Calculated properties

CSi2N4 (P2_1/m, no. 11)
functional: GGA-PBEsol
volumetric mass density: 3.269 g/cm³
average nearest-neighbor distance: 1.578 angstrom
cell parameter a: 7.197 angstrom
b: 2.757 angstrom
lattice parameter c: 7.292 angstrom
conventional unit-cell parameter β: 119.3 °

CaPbSn2O6 (Pmm2, no. 25)
functional: r2SCAN meta-GGA
volumetric mass density: 7.143 g/cm³
average nearest-neighbor distance: 2.122 angstrom
cell parameter a: 4.044 angstrom
b: 8.112 angstrom
lattice parameter c: 4.115 angstrom
mean bond length between the Sn site and its 6 nearest neighbours: 2.045 angstrom

SnMgSe2 (P-6m2, no. 187)
functional: r2SCAN+rVV10
volumetric mass density: 3.816 g/cm³
average nearest-neighbor distance: 2.612 angstrom
cell parameter a: 4.171 angstrom
lattice parameter c: 17.39 angstrom
mean bond length between the Mg site and its 3 nearest neighbours: 2.439 angstrom

PbSnTi2O6 (P4/mmm)
functional: GGA-PBEsol
volumetric mass density: 7.181 g/cm³
average nearest-neighbor distance: 2.114 angstrom
cell parameter a: 3.912 angstrom
lattice parameter c: 7.823 angstrom
mean bond length between the Ti site and its 6 nearest neighbours: 1.956 angstrom

ScGa3O6 (P-3m1, no. 164)
functional: GGA-PBE
volumetric mass density: 5.268 g/cm³
average nearest-neighbor distance: 1.983 angstrom
cell parameter a: 3.256 angstrom
lattice parameter c: 12.02 angstrom
average distance from the Ga site to its first coordination shell: 1.999 angstrom

BaMgBi2Sb2 (Cm, no. 8)
functional: GGA-PBE
volumetric mass density: 6.671 g/cm³
average nearest-neighbor distance: 3.111 angstrom
cell parameter a: 10.66 angstrom
b: 4.290 angstrom
lattice parameter c: 9.702 angstrom
conventional unit-cell parameter β: 112.5 °

MnGeO4 (Cmmm, no. 65)
functional: DFT-LDA
remark: not the ground state
volumetric mass density: 5.848 g/cm³
average nearest-neighbor distance: 1.864 angstrom
cell parameter a: 6.159 angstrom
b: 6.209 angstrom
lattice parameter c: 2.845 angstrom
mean bond length between the Ge site and its 6 nearest neighbours: 1.877 angstrom

Sr2TiNbO6 (P4/mmm, no. 123)
functional: GGA-PBEsol
volumetric mass density: 5.502 g/cm³
average nearest-neighbor distance: 2.124 angstrom
cell parameter a: 3.963 angstrom
lattice parameter c: 7.916 angstrom
mean bond length between the Ti site and its 6 nearest neighbours: 1.976 angstrom

P2MoO8 (Pnnm)
functional: GGA-PBE
volumetric mass density: 3.095 g/cm³
average nearest-neighbor distance: 1.572 angstrom
cell parameter a: 7.232 angstrom
b: 8.144 angstrom
lattice parameter c: 5.209 angstrom
mean bond length between the Mo site and its 6 nearest neighbours: 1.920 angstrom

MgZn2O3 (Cm), Cm order with 50% unlike pairs
functional: GGA-PBEsol
volumetric mass density: 4.740 g/cm³
average nearest-neighbor distance: 1.969 angstrom
cell parameter a: 11.77 angstrom
b: 3.260 angstrom
lattice parameter c: 7.653 angstrom
conventional unit-cell parameter β: 104.4 °

CdTiCl6 (R-3m)
functional: rev-vdW-DF2
volumetric mass density: 2.468 g/cm³
average nearest-neighbor distance: 2.396 angstrom
cell parameter a: 11.62 angstrom
lattice parameter c: 6.438 angstrom
mean bond length between the Ti site and its 6 nearest neighbours: 2.359 angstrom

antifluorite lithium telluride (Fm-3m, no. 225), ε_[001] = -4.5%, uniaxial
functional: GGA-PBEsol
volumetric mass density: 3.583 g/cm³
average nearest-neighbor distance: 2.774 angstrom
shortest bond length from Li to its first coordination sphere: 2.774 angstrom
largest Li–ligand distance in the first coordination shell: 2.774 angstrom
⟨ε⊥⟩: 1.228 %
experiment: unstrained Li2Te (fluorite, Fm-3m): density = 3.39 g/cm³ (X-ray)